CsTcO(OH)F$_{2}$ in Pbcm, orthorhombic was studied in r²SCAN, where its net spin moment equals 0.00 μ_B/atom.
Within r²SCAN, Li4Mn2AgAs3 in Pmm2 is found to have a D$_{calc}$ of 4.57 g/cm^3, an energy above the convex hull of competing phases of 29 meV/atom and a cohesive energy (E$_{coh}$) of 3.05 eV/atom.
Within r²SCAN, Sc$_{2}$ReO$_{5}$ in I4/m, tetragonal (no spin) is found to have a D$_{calc}$ of 6.46 g/cm^3 and a cohesive energy (E$_{coh}$) of 6.58 eV/atom.
Ca$_{3}$As$_{2}$ in P$\bar{4}$m2, tetragonal was studied in r2SCAN+rVV10, where its formation energy per atom equals -1.16 eV/atom.
Within r²SCAN, K$_{2}$MoO$_{4}$ in C2/m, monoclinic is found to have a shear modulus of 11 GPa and an E of 29 GPa.
Li$_{5}$AgAs$_{2}$ in R3m, rhombohedral was studied in HSE06, where its calculated band gap E$_{g}$ equals 1.36 eV.
Au$_{2}$HgIn$_{3}$ in Pn$\bar{3}$m, cubic was studied in r²SCAN, where its V/N equals 23.6 Å³/atom.
Within r2SCAN+rVV10, Lu3TaNb2O12 in P1 (no spin) is found to have a D$_{calc}$ of 8.59 g/cm^3 and a cohesive energy (E$_{coh}$) of 7.32 eV/atom.
Within r²SCAN, U$_{2}$HfB$_{4}$ in Immm, orthorhombic (no spin) is found to have a D$_{calc}$ of 14.05 g/cm^3, a cohesive energy (E$_{coh}$) of 6.53 eV/atom and a density of states at the Fermi level of 0.895 per eV per atom.
Within r²SCAN, ZnBeCr$_{4}$S$_{8}$ in F$\bar{4}$3m, cubic is found to have a D$_{calc}$ of 3.76 g/cm^3, an energy above the convex hull of competing phases of 4 meV/atom and a cohesive energy (E$_{coh}$) of 4.14 eV/atom.
Ti$_{2}$TcSi$_{6}$ in C222, orthorhombic was studied in r²SCAN, where its shear modulus equals 143.8 GPa and its E equals 338 GPa.
SrCa$_{2}$N$_{2}$ in Pbcn, orthorhombic was studied in r²SCAN, where its net spin moment equals 0.00 μ_B/atom.
Within r²SCAN, fully lithiated graphite (LiC$_{6}$) is found to have a B$_{0}$ of 161 GPa.
La$_{2}$Cu$_{9}$Al$_{8}$ in R$\bar{3}$m, rhombohedral was studied in PBE, where its V/N equals 15.7 Å³/atom.
Within r²SCAN, Mn$_{11}$Fe$_{8}$CoB$_{19}$ in P1, triclinic is found to have a maximum local magnetic moment of 2.49 μ_B, a saturation magnetization of 1.40 T, a magnitude of the spin polarization at the Fermi level of 18 % and an energetic preference for ferromagnetism over the lowest-lying alternative ordering of 53 meV per magnetic atom.
Within r2SCAN+rVV10, MoOBr$_{4}$ in I4, tetragonal is found to have a D$_{calc}$ of 4.62 g/cm^3, an energy above the convex hull of competing phases of -19 meV/atom and a cohesive energy (E$_{coh}$) of 3.38 eV/atom.
CuMnGaO$_{4}$ in C2/c, monoclinic was studied in r²SCAN, where its V/N equals 10.6 Å³/atom.
Within r²SCAN, Rb$_{4}$RuO$_{4}$ in C2/m, monoclinic (remark: the magnetic order is undecided) is found to have a net spin moment of 0.00 μ_B/atom.
NaAlS$_{2}$ in I$\bar{4}$m2, tetragonal was studied in r2SCANh, where its net spin moment equals 0.00 μ_B/atom.
Within r²SCAN, K3Mn2CoP3 in Pmmn is found to have a formation energy per atom of -0.55 eV/atom.
Within r2SCAN+rVV10, Na$_{3}$Cu$_{8}$Se$_{8}$ in P4/mmm, tetragonal is found to have a D$_{calc}$ of 5.27 g/cm^3, an energy above the convex hull of competing phases of 31 meV/atom, a cohesive energy (E$_{coh}$) of 3.50 eV/atom and a density of states at the Fermi level of 0.48 per eV per atom.
KTlSe2 in I4/mcm was studied in HSE06, where its calculated band gap E$_{g}$ equals 1.97 eV.
Within optB86b-vdW, YOCl in Pmmn, orthorhombic is found to have an area-normalized exfoliation energy of 14.8 meV/Å².
Within r2SCAN+U+V, RbCu$_{2}$TaO$_{5}$ in P4/mmm, tetragonal (element: Cu) is found to have a mean U_LR (r2SCAN) of 7.31 eV and an average intersite interaction V with the ligands from r2SCAN linear-response theory of 1.13 eV.